WPb2 (P6_222), (0001) facet, film thickness 12.7 Å by DFT-r2SCAN → theoretical band-gap energy 0.0 eV
ordoñezite (ZnSb2O6), (100) facet, film thickness 4.7 Å by rev-vdW-DF2 → electron affinity χ 6.5 eV
AgCoO2 (R-3m), (11-20) facet, film thickness 8.5 Å by DFT-PBEsol → nearest-neighbor distance averaged over all atoms 1.909 Å, slab thickness between the outermost nuclei 7.020 Å, shortest interatomic distance 1.818 Å
C40 VSi2 (P6222), (0001) surface, 10.6 Å film by RPBE → magnetization M 0.2 μ_B/atom
SnGe (Imm2), As substituting for Ge (site 3 of 5), 1 in 15 by DFT-r2SCAN → ΔE_sub 0.2 eV
rock-salt NaBr (Fm-3m) by TPSS → polycrystalline longitudinal sound velocity 3.247 km/s, polycrystalline shear wave velocity 1.891 km/s, Θ_D (elastic) 207.7 K [experimental value: longitudinal speed of sound 3.33 km/s (rock salt, 300 K, Hill average of single-crystal elastic constants, ultrasonic pulse), transverse speed of sound 1.912 km/s (NaCl structure, polycrystal, derived from elastic constants and density, VRH average), Debye temperature 225 K (cubic, single crystal)]
R-Nb2O5 (C2/m), (100) facet, film thickness 19.5 Å by DFT-PBE → valence band maximum below the vacuum level 5.8 eV [experimental value: Nb2O5 (phase not stated): ionisation energy 7.79 eV]
PdPt3Se4S4 (P-1) by DFT-PBEsol → volume per atom 21 A^3/atom
PdPt3Ge2Si2 (Pm) by DFT-PBE → volume per atom 16 A^3/atom
dibasic lead sulfate (Pb3SO6) (P2_1/m), two-dimensional (2D) nanosheet, 1L nanosheet by HSE06@PBE → valence band maximum below the vacuum level 6.8 eV
In2TeS, sheet by DFT-PBEsol (remark: doubtful) → electron affinity χ 4.1 eV
Na3Li3Cl4I2 (P2/m), (110) surface, 10.4 Å film by PET-MAD-S 1.6+D3(BJ) (machine-learned potential) → specific surface energy 0.4 J m⁻²